Computed values

PET-OMAD-S (machine-learned potential) gives chalcopyrite BeSiP2 a compression modulus of 93 GPa.
PET-OMAD-S (machine-learned potential) predicts that TaRu2Cu in Fm-3m has a compression modulus of 240 GPa.
MACE-MPA-0 (machine-learned potential) predicts that BaFe2C2 in I4/mmm has a compression modulus of 114 GPa.
DFT-PBEsol predicts that NiAl7 in Fm-3m has a compression modulus of 103 GPa.
DFT-PBEsol gives RbNa2H3 in Immm a compression modulus of 18 GPa.
DFT-PBEsol gives ordered AlP0.6Sb0.4 in Imm2 a compression modulus of 70 GPa.
PET-MAD-S 1.6+D3(BJ) (machine-learned potential) gives CsH2P in Cm a compression modulus of 13 GPa.
MACE-MPA-0 (machine-learned potential) gives MgCdHg2Te4 in P-42m a compression modulus of 35 GPa.
PET-OMat-S (machine-learned potential) predicts that SrYRu2Si2 in P4mm has a compression modulus of 50 GPa.
PET-OMat-S (machine-learned potential) predicts that NaGeCl3 in R3c has a compression modulus of 3 GPa.
PET-MAD-S 1.6 (machine-learned potential) predicts that Mo2WB6 in R-3m has a compression modulus of 182 GPa.
DFT-PBEsol gives K2SrMgBi2 in P-4m2 a compression modulus of 18 GPa.
DFT-HSE06 gives PtAl4Sn in P4/mmm a compression modulus of 93 GPa.
DFT (LDA) predicts that CaAgTeCl in R-3m has a compression modulus of 58 GPa.
PET-OMat-S (machine-learned potential) predicts that LaYPt2B2N2 in P4mm has a compression modulus of 175 GPa.
When GaSb (F-43m) is measured, the bulk modulus is 57.4 GPa (single crystal, 302 K, from single-crystal elastic constants). PET-OMAD-S (machine-learned potential) predicts that GaSb in R-3m has a compression modulus of 46 GPa.
DFT-PBEsol predicts that Ru3Al5 in P2/m has a compression modulus of 123 GPa.
DFT-PBEsol gives V2TaMoSi4 in Pmm2 a compression modulus of 188 GPa.
Experimentally, ZnSe (zincblende, F-43m) at ambient pressure has a bulk modulus of 60 GPa. AFQMC gives zinc-blende ZnSe (at 2 GPa) a compression modulus of 82 GPa.
DFT-PBEsol predicts that In2Ga3P2Sb3 in R3m has a compression modulus of 55 GPa.
PET-OMAD-S (machine-learned potential) gives ordered Mg0.8Zn0.2O in Immm a compression modulus of 171 GPa.
DFT-PBEsol predicts that AgMgZn4 in P-6 has a compression modulus of 74 GPa.
DFT-PBEsol predicts that In7P4As3 in R3m has a compression modulus of 61 GPa.
SevenNet-l3i5 (machine-learned potential) gives Cs3KLi4O4 in P1 a compression modulus of 15 GPa.